First-principles data

PbOSe (#198); DFT (PBEsol); mass density: 8.661 g/cm³; average nearest-neighbor distance: 2.430 Å; a-axis length: 6.142 Å; mean Pb-site bond distance (CN = 3): 2.240 Å
Ge3Si3N8 (#166), +0.5% (0001) biaxial strain; PBE+D3(BJ); electron effective mass m*: 0.36 m_0